crystal & space group & system & theory & remark & result \\
\hline
Mg3La2O6 & R3m, #160 & - & PBEsol & - & lowest optical phonon at the zone centre (negative if imaginary) 48.83 cm⁻¹ \\
Ba2CaSb2 & P-3m1, #164 & - & r2SCAN & - & energy of formation -1.17 eV/atom \\
MnNF & Pmn21, #31 & P = 2 GPa & LAK & - & calculated smallest direct gap 0.675 eV \\
In2Ga3AsSb4 & R3m, #160 & - & HSE06 & doubtful: it includes the strain energy of another functional's geometry & energy of formation -0.25 eV/atom \\